Calculated properties

Crystal, Space group, System, Method, Remark, Result
BaZrPI, "R3m, rhombohedral", -, AM05, doubtful, density of states within about 0.2 eV of the Fermi energy 0.370 states/eV per atom
L11 NiCu, R-3m, +2% biaxial strain in the (0001) plane, TPSS, doubtful, density of states within about 0.2 eV of the Fermi energy 0.857 states/eV per atom; near-EF spin polarization -23.90 %
MoVS4, -, two-dimensional (2D) nanosheet, LDA, -, density of states within about 0.2 eV of the Fermi energy 0.540 states/eV per atom
Sn3Ge2, "P4/mbm, tetragonal", -0.5% [110] uniaxial strain, r2SCAN, -, density of states within about 0.2 eV of the Fermi energy 0.430 states/eV per atom; strain energy Es -0.023 meV per atom; uniaxial stress (tension positive) -0.037 GPa
VPtSi, "F-43m, cubic", at the lattice parameters of VCoSi, PBEsol, -, density of states within about 0.2 eV of the Fermi energy 0.825 states/eV per atom; mean magnitude of the group velocity on the Fermi surface 2.447 10⁵ m/s; maximum spin magnetic moment on a single atom 0.548 Bohr magnetons
Sn2SiC, "Cm, monoclinic", at the lattice parameters of Ge2SiC, PBEsol, doubtful, density of states within about 0.2 eV of the Fermi energy 0.316 states/eV per atom
SnGe, "P6_3mc, hexagonal", -, r2SCAN, -, density of states within about 0.2 eV of the Fermi energy 0.018 states/eV per atom; energy relative to the P3m1 phase -49.49 meV per atom
YCl, "R-3m, rhombohedral", -, PBE+D2, -, density of states within about 0.2 eV of the Fermi energy 1.599 states/eV per atom; mean magnitude of the group velocity on the Fermi surface 0.873 10⁵ m/s
WTiO4, "Cmmm, orthorhombic", under 4 GPa pressure, r2SCAN, -, density of states within about 0.2 eV of the Fermi energy 0.576 states/eV per atom
PtNiSi, "F-43m, cubic", under 10 GPa pressure, PBE, -, density of states within about 0.2 eV of the Fermi energy 0.593 states/eV per atom; mean magnitude of the group velocity on the Fermi surface 6.803 10⁵ m/s
NaFeAs, "P4/nmm, tetragonal", -2.4% equibiaxial strain in (001), MS2, "doubtful: the average over energy may be far from the value at the Fermi level itself, and can even change the other way", density of states within about 0.2 eV of the Fermi energy 0.493 states/eV per atom
alpha-WB, -, -3% [001] uniaxial strain, PBEsol, -, density of states within about 0.2 eV of the Fermi energy 0.301 states/eV per atom; strain energy Es 15.53 meV per atom; uniaxial stress (tension positive) -16.43 GPa